First-principles data

amorphous HfO2 with 6.7 F/nm², ligand transfer F* + TiCl4 → Cl* + TiFCl3, which hands Cl to a top Hf atom (originally bonded to 5 F and 1 O), 1.19 nm² cell / transition-state theory on ωB97M-V//r²SCAN+rVV10 (remark: r2SCAN+rVV10 missed its lab check on barriers; a higher saddle may lie on the way; a lower path may exist; much of the barrier may be the way back from a partly reacted state; one patch of a glass that a learned potential made; the barrier may be largely the molecule's release from another site; the products lie above the transition state; the surface is metastable, as it has a lower form) / log10 of the reaction rate per free site (s⁻¹) from the gas at 1 Torr and 250 °C: 4.3 / log10 of the reaction rate per free site (s⁻¹) from the gas at 1 Torr and 350 °C: 3.8
clean silicon (001) surface with a 2×1 reconstruction, reaction Si2H6(g) → Si2H5* + H* (dissociative adsorption) at the two atoms of one dimer (bare Ge and bare Ge), 2.36 nm² cell / transition-state theory on r²SCAN+rVV10 (remark: this method missed its lab check on barriers) / log10 of the reaction rate per free site in s⁻¹ from the gas at 1 Torr and 400 °C: 2.1 / log10 of the reaction rate per free site in s⁻¹ from the gas at 1 Torr and 600 °C: 2.1 / log10 of the reaction rate per free site in s⁻¹ from the gas at 1 Torr and 800 °C: 2.1 / log10 of the reaction rate per free site in s⁻¹ from the gas at 1 Torr and 1000 °C: 2.1 / log k (base 10, s⁻¹) referenced to the adsorbed state, T = 400 °C: 8.5 / log k (base 10, s⁻¹) referenced to the adsorbed state, T = 600 °C: 9.3
α-cristobalite SiO2(101) with 4.9 single silanols per nm², reaction Hf-O-H* + TiCl4 → Hf-O-TiCl3* + HCl (next cycle's ligand exchange; following O-H* + HfCl4 → O-HfCl3* + HCl and then O-HfCl3* + H2O → O-HfCl2(OH)* + HCl and then O-HfCl2(OH)* + H2O → O-HfCl(OH)2* + HCl and then O-HfCl(OH)2* + H2O → O-Hf(OH)3* + HCl; the grafted Hf is bonded to one O and one OH of the surface), 1.63 nm² cell / transition-state theory on HSE06-D3(BJ)//r²SCAN+rVV10 (remark: r2SCAN+rVV10 missed its lab check on barriers; a lower path may exist; other bonds change too; the products lie above the transition state) / log10 of the reaction rate per free site in s⁻¹ from the gas at 1 Torr and 200 °C: 4.5 / log10 of the reaction rate per free site in s⁻¹ from the gas at 1 Torr and 300 °C: 3.9 / log10 of the reaction rate per free site in s⁻¹ from the gas at 1 Torr and 400 °C: 3.5
Si(001)-2×1 with H background coverage around the reaction site and one C atom just beneath that site, reaction SiH2Cl2(g) → SiH2Cl* + Cl* (dissociative adsorption) at the two atoms of one dimer (bare Si and bare Si), 2.36 nm² cell / transition-state theory on RPBE//r²SCAN+rVV10 (remark: r2SCAN+rVV10 missed its lab check on barriers) / log10 of the reaction rate per free site in s⁻¹ from the gas at 1 Torr and 400 °C: -1.0 / log10 of the reaction rate per free site in s⁻¹ from the gas at 1 Torr and 600 °C: -0.5 / log10 of the reaction rate per free site in s⁻¹ from the gas at 1 Torr and 800 °C: -0.1 / log10 of the reaction rate per free site in s⁻¹ from the gas at 1 Torr and 1000 °C: 0.2
otherwise H-covered Si(001)-2×1, reaction SiH2Cl2(g) → SiH2Cl* + Cl* (dissociative adsorption) at neighbouring atoms of two dimers in one row (bare Si and bare Si), 2.36 nm² cell / transition-state theory on rev-vdW-DF2//r²SCAN+rVV10 (remark: r2SCAN+rVV10 missed its lab check on barriers) / log10 of the reaction rate per free site in s⁻¹ from the gas at 1 Torr and 400 °C: 2.7 / log10 of the reaction rate per free site in s⁻¹ from the gas at 1 Torr and 600 °C: 2.5 / log10 of the reaction rate per free site in s⁻¹ from the gas at 1 Torr and 800 °C: 2.4 / log10 of the reaction rate per free site in s⁻¹ from the gas at 1 Torr and 1000 °C: 2.4 / log k (base 10, s⁻¹) referenced to the adsorbed state, T = 400 °C: 10.9 / log k (base 10, s⁻¹) referenced to the adsorbed state, T = 600 °C: 11.1
bare TiO2-terminated tetragonal SrTiO3(001), etch step Cl2(g) → Cl (on 1 O and 1 Ti) + Cl (on 1 Ti) (Cl2 breaking its Cl-Cl bond), 1.21 nm² cell / transition-state theory on rev-vdW-DF2//r²SCAN+rVV10 (remark: not checked against measurements; a lower path may exist) / log10 of the reaction rate per free site (s⁻¹) from the gas at 1 Torr and 250 °C: 4.2 / log10 of the reaction rate per free site (s⁻¹) from the gas at 1 Torr and 600 °C: 3.3 / common logarithm of the elementary-step rate constant in s⁻¹ at 25 °C, referenced to the adsorbed state: 7.0 / common logarithm of the elementary-step rate constant in s⁻¹ at 250 °C, referenced to the adsorbed state: 9.1 / common logarithm of the elementary-step rate constant in s⁻¹ at 600 °C, referenced to the adsorbed state: 10.3
(110) face of germanium capped with hydrogen atoms, reaction SiH2Cl2(g) + H* → SiHCl2* + H2(g) (exchange with a surface group; the two bonds swap partners) at a surface Ge atom, 1.36 nm² cell / transition-state theory on r²SCAN+rVV10 (remark: not checked against measurements) / log10 of the reaction rate per free site in s⁻¹ from the gas at 1 Torr and 300 °C: -15.2 / log10 of the reaction rate per free site in s⁻¹ from the gas at 1 Torr and 400 °C: -12.7 / log10 of the reaction rate per free site in s⁻¹ from the gas at 1 Torr and 500 °C: -10.8 / log k (base 10, s⁻¹) referenced to the adsorbed state, T = 300 °C: -6.1 / log k (base 10, s⁻¹) referenced to the adsorbed state, T = 400 °C: -3.4 / log k (base 10, s⁻¹) referenced to the adsorbed state, T = 500 °C: -1.4
hydroxylated h-La2O3(0001) with 10.0 OH/nm², reaction O-HfCl3* + H2O → O-HfCl2(OH)* + HCl (co-reactant's ligand exchange; following O-H* + HfCl4 → O-HfCl3* + HCl; the grafted Hf is bonded to one O and two OH of the surface), 1.20 nm² cell / transition-state theory on ωB97M-V//r²SCAN+rVV10 (remark: r2SCAN+rVV10 missed its lab check on barriers; a higher saddle may lie on the way; a lower path may exist; the barrier may be largely the molecule's release from another site) / log10 of the reaction rate per free site in s⁻¹ from the gas at 1 Torr and 200 °C: -8.7 / log10 of the reaction rate per free site in s⁻¹ from the gas at 1 Torr and 300 °C: -6.9 / log10 of the reaction rate per free site in s⁻¹ from the gas at 1 Torr and 400 °C: -5.7 / log k (base 10, s⁻¹) referenced to the adsorbed state, T = 100 °C: -11.7 / log k (base 10, s⁻¹) referenced to the adsorbed state, T = 200 °C: -6.6 / log k (base 10, s⁻¹) referenced to the adsorbed state, T = 300 °C: -3.4
OH-terminated β-Ga2O3(010) with 5.8 terminal OH/nm² plus 5.8 bridging OH/nm², reaction O-H* + MoO2Cl2 → O-MoO2Cl* + HCl (first ligand exchange), 1.37 nm² cell / transition-state theory on ωB97M-V//r²SCAN+rVV10 (remark: r2SCAN+rVV10 missed its lab check on barriers; a higher saddle may lie on the way) / log10 of the reaction rate per free site in s⁻¹ from the gas at 1 Torr and 400 °C: 3.9 / log k (base 10, s⁻¹) referenced to the adsorbed state, T = 100 °C: -2.7 / log k (base 10, s⁻¹) referenced to the adsorbed state, T = 200 °C: 0.5 / log k (base 10, s⁻¹) referenced to the adsorbed state, T = 300 °C: 2.7 / log k (base 10, s⁻¹) referenced to the adsorbed state, T = 400 °C: 4.1
clean Si(001)-(2×1) with a single subsurface As dopant atom just under the site, reaction GeH4(g) → GeH3* + H* (dissociative adsorption) at the two atoms of one dimer (bare Si and bare Si), 2.36 nm² cell / transition-state theory on HSE06-D3(BJ)//r²SCAN+rVV10 (remark: r2SCAN+rVV10 missed its lab check on barriers; its electronic state is in doubt) / log10 of the reaction rate per free site in s⁻¹ from the gas at 1 Torr and 400 °C: 2.7 / log10 of the reaction rate per free site in s⁻¹ from the gas at 1 Torr and 600 °C: 2.8 / log10 of the reaction rate per free site in s⁻¹ from the gas at 1 Torr and 800 °C: 2.9 / log10 of the reaction rate per free site in s⁻¹ from the gas at 1 Torr and 1000 °C: 3.0 / log k (base 10, s⁻¹) referenced to the adsorbed state, T = 400 °C: 8.9 / log k (base 10, s⁻¹) referenced to the adsorbed state, T = 600 °C: 9.7
adsorbate-free Pt(111), etch step HF(g) → F (on 1 Pt) + H (on 1 Pt) (HF breaking its H-F bond), 1.07 nm² cell / transition-state theory on r²SCAN+rVV10 (remark: not checked against measurements; its electronic state is in doubt) / log10 of the reaction rate per free site (s⁻¹) from the gas at 1 Torr and 25 °C: -3.9 / log10 of the reaction rate per free site (s⁻¹) from the gas at 1 Torr and 250 °C: -1.0 / log10 of the reaction rate per free site (s⁻¹) from the gas at 1 Torr and 600 °C: 0.7 / common logarithm of the elementary-step rate constant in s⁻¹ at 25 °C, referenced to the adsorbed state: 0.8 / common logarithm of the elementary-step rate constant in s⁻¹ at 250 °C, referenced to the adsorbed state: 5.2
clean Si(001)-(2×1) with a single subsurface Ga dopant atom just under the site, reaction SiH4(g) → SiH3* + H* (dissociative adsorption) at the two atoms of one dimer (bare Si and bare Si), 2.36 nm² cell / transition-state theory on HSE06-D3(BJ)//r²SCAN+rVV10 (remark: r2SCAN+rVV10 missed its lab check on barriers) / log10 of the reaction rate per free site in s⁻¹ from the gas at 1 Torr and 400 °C: 3.8 / log10 of the reaction rate per free site in s⁻¹ from the gas at 1 Torr and 600 °C: 3.6 / log10 of the reaction rate per free site in s⁻¹ from the gas at 1 Torr and 800 °C: 3.5 / log10 of the reaction rate per free site in s⁻¹ from the gas at 1 Torr and 1000 °C: 3.5 / log k (base 10, s⁻¹) referenced to the adsorbed state, T = 400 °C: 9.7 / log k (base 10, s⁻¹) referenced to the adsorbed state, T = 600 °C: 10.1
clean Ge(001)-2×1, reaction PH3(g) → PH2* + H* (dissociative adsorption; PH2 goes to the Ge atom and H to the Sn atom) at the two atoms of one dimer (bare Ge and bare Sn), 2.56 nm² cell / transition-state theory on HSE06-D3(BJ)//r²SCAN+rVV10 (remark: r2SCAN+rVV10 missed its lab check on barriers) / log10 of the reaction rate per free site in s⁻¹ from the gas at 1 Torr and 300 °C: 1.6 / log10 of the reaction rate per free site in s⁻¹ from the gas at 1 Torr and 400 °C: 1.7 / log10 of the reaction rate per free site in s⁻¹ from the gas at 1 Torr and 500 °C: 1.8 / log k (base 10, s⁻¹) referenced to the adsorbed state, T = 300 °C: 2.3 / log k (base 10, s⁻¹) referenced to the adsorbed state, T = 400 °C: 3.8 / log k (base 10, s⁻¹) referenced to the adsorbed state, T = 500 °C: 4.9
clean germanium (001) surface with a 2×1 reconstruction, reaction GeH4(g) → GeH3* + H* (dissociative adsorption; GeH3 goes to the Ge atom and H to the Ga atom) at the two atoms of one dimer (bare Ge and bare Ga), 2.56 nm² cell / transition-state theory on r²SCAN+rVV10 (remark: this method missed its lab check on barriers; a lower path may exist) / log10 of the reaction rate per free site in s⁻¹ from the gas at 1 Torr and 300 °C: -1.0 / log10 of the reaction rate per free site in s⁻¹ from the gas at 1 Torr and 400 °C: -0.3 / log10 of the reaction rate per free site in s⁻¹ from the gas at 1 Torr and 500 °C: 0.2 / log k (base 10, s⁻¹) referenced to the adsorbed state, T = 300 °C: 5.1 / log k (base 10, s⁻¹) referenced to the adsorbed state, T = 400 °C: 6.1 / log k (base 10, s⁻¹) referenced to the adsorbed state, T = 500 °C: 6.9
N-adatom 2×2 surface of GaN(0001), covered with H, reaction GeH4(g) + H* → GeH3* + H2(g) (exchange with a surface group; the molecule's H atom bonds to the surface group's H atom, and the rest of the molecule stays on the surface) at a surface N adatom, 1.05 nm² cell / transition-state theory on ωB97M-V//r²SCAN+rVV10 (remark: not checked against measurements) / log10 of the reaction rate per free site in s⁻¹ from the gas at 1 Torr and 700 °C: -5.6 / log10 of the reaction rate per free site in s⁻¹ from the gas at 1 Torr and 900 °C: -4.1 / log10 of the reaction rate per free site in s⁻¹ from the gas at 1 Torr and 1100 °C: -3.0 / log k (base 10, s⁻¹) referenced to the adsorbed state, T = 700 °C: 1.3 / log k (base 10, s⁻¹) referenced to the adsorbed state, T = 900 °C: 3.0
amorphous InGaZnO4 surface bearing 6.9 OH groups per nm², reaction O-TaCl4* + H2O → O-TaCl3(OH)* + HCl (co-reactant's ligand exchange; following O-H* + TaCl5 → O-TaCl4* + HCl; the grafted Ta is bonded to one O and one OH of the surface), 1.16 nm² cell / transition-state theory on HSE06-D3(BJ)//r²SCAN+rVV10 (remark: r2SCAN+rVV10 missed its lab check on barriers; a higher saddle may lie on the way; one patch of a glass that a learned potential made) / log10 of the reaction rate per free site in s⁻¹ from the gas at 1 Torr and 200 °C: -0.1 / log10 of the reaction rate per free site in s⁻¹ from the gas at 1 Torr and 300 °C: 0.4 / log10 of the reaction rate per free site in s⁻¹ from the gas at 1 Torr and 400 °C: 0.7
Si0.75Ge0.25(001) 2×1 surface with spectator H adatoms away from the reaction site, its in-plane lattice fixed to that of Si (−1.0% strain), reaction SiH2Cl2(g) → SiH2Cl* + Cl* (dissociative adsorption; SiH2Cl goes to the Ge atom and Cl to the Si atom) at the two atoms of one dimer (bare Si and bare Ge), 2.36 nm² cell / transition-state theory on RPBE//r²SCAN+rVV10 (remark: r2SCAN+rVV10 missed its lab check on barriers; a barrierless path may exist; one random arrangement of the alloy) / log10 of the reaction rate per free site in s⁻¹ from the gas at 1 Torr and 400 °C: -2.2 / log10 of the reaction rate per free site in s⁻¹ from the gas at 1 Torr and 600 °C: -1.4 / log10 of the reaction rate per free site in s⁻¹ from the gas at 1 Torr and 800 °C: -0.8 / log10 of the reaction rate per free site in s⁻¹ from the gas at 1 Torr and 1000 °C: -0.4
non-crystalline Si3N4 with surface concentrations [NH2] = 4.3 nm⁻² and [NH] = 4.3 nm⁻², etch step (*N)Si(OH)3 + H2O(g) → *NH + Si(OH)4(g) (H2O breaking the last Si-N back bond; once the site has reacted with 2 H2O), at the Si that starts bonded to O at 1.62, O at 1.64, O at 1.64 and N at 1.75 Å, whose 1.75 Å bond breaks, 1.16 nm² cell / transition-state theory on HSE06-D3(BJ)//r²SCAN+rVV10 (remark: r2SCAN+rVV10 missed its lab check on barriers; its edge-sharing tetrahedra may be unusually reactive; one patch of a glass that a learned potential made; one site of one small amorphous model; the surface is metastable, as it has a lower form) / log10 of the reaction rate per free site in s⁻¹ from the gas phase at 1 Torr and 25 °C: -18.0 / log10 of the reaction rate per free site in s⁻¹ from the gas phase at 1 Torr and 250 °C: -9.4 / log10 of the reaction rate per free site in s⁻¹ from the gas phase at 1 Torr and 600 °C: -4.7 / decadic logarithm of the barrier-crossing rate constant in s⁻¹ from the adsorbed state at 25 °C: -14.9 / decadic logarithm of the barrier-crossing rate constant in s⁻¹ from the adsorbed state at 250 °C: -3.4 / decadic logarithm of the barrier-crossing rate constant in s⁻¹ from the adsorbed state at 600 °C: 2.7
fluorinated monoclinic ZrO2(-111) surface at a F coverage of 18.0 nm⁻², ligand transfer F* + AlCl(CH3)2 → CH3* + AlFCl(CH3), which hands CH3 to a top Zr atom (originally bonded to 5 F and 3 O), 1.33 nm² cell / transition-state theory on RPBE//r²SCAN+rVV10 (remark: r2SCAN+rVV10 missed its lab check on barriers; a higher saddle may lie on the way; a lower path may exist; the barrier may be largely the molecule's release from another site; the products lie above the transition state; the starting site has a lower form; the surface is metastable, as it has a lower form) / log10 of the reaction rate per free site (s⁻¹) from the gas at 1 Torr and 250 °C: -13.3 / log10 of the reaction rate per free site (s⁻¹) from the gas at 1 Torr and 350 °C: -11.3
bare Ag(111), etch step HCl(g) → Cl (on 3 Ag) + H (on 3 Ag) (HCl breaking its H-Cl bond), 1.15 nm² cell / transition-state theory on r²SCAN+rVV10 (remark: not checked against measurements) / log10 of the reaction rate per free site (s⁻¹) from the gas at 1 Torr and 25 °C: 1.9 / log10 of the reaction rate per free site (s⁻¹) from the gas at 1 Torr and 250 °C: 2.7 / log10 of the reaction rate per free site (s⁻¹) from the gas at 1 Torr and 600 °C: 3.4 / common logarithm of the elementary-step rate constant in s⁻¹ at 25 °C, referenced to the adsorbed state: 6.3 / common logarithm of the elementary-step rate constant in s⁻¹ at 250 °C, referenced to the adsorbed state: 8.7 / common logarithm of the elementary-step rate constant in s⁻¹ at 600 °C, referenced to the adsorbed state: 10.0